DFT results

## low-density a-InGaZnO₄ model with ρ = 4.75 g·cm⁻³, O atom (bonded to 3 In and 1 Ga; 2.75 Å from the defect) at an O vacancy holding one H (charge +1; as H on metal; the missing O was bonded to 3 In; nearest metals In at 2.0 Å, In at 2.2 Å, In at 2.3 Å, Ga at 3.2 Å and Zn at 3.6 Å)
HSE06 on r²SCAN geometries results
remark: such values missed their lab check; a learned potential made the glass
¹⁷O quadrupole coupling C_Q (eQV_zz/h): -0.65 MHz